* ZnGeAs2 (P-4m2), Si substituting for Ge, 1 in 8: hybrid DFT (HSE06) D(E) averaged from about 0.4 eV below to about 0.4 eV above E_F 0.022 states/eV per atom
* CaNi4AsP2 (P4/mmm), neutral P vacancy, 32-atom cell: vdW-DF3-opt1 D(E) averaged from about 0.4 eV below to about 0.4 eV above E_F 0.569 states/eV per atom
* YIn2SnSe4 (P2/m), Bi substituting for Sn, 1 in 4: optB88-vdW D(E) averaged from about 0.4 eV below to about 0.4 eV above E_F 0.244 states/eV per atom
* Co4TaZr (F-43m), Hf dopant on a Zr site (Hf_Zr), 1/4 substitution: vdW-DF-cx D(E) averaged from about 0.4 eV below to about 0.4 eV above E_F 1.437 states/eV per atom, spin polarization around the Fermi energy -3.28 %, total magnetization of the cell 1.121 Bohr magnetons, largest local magnetic moment (spin contribution) 0.080 Bohr magnetons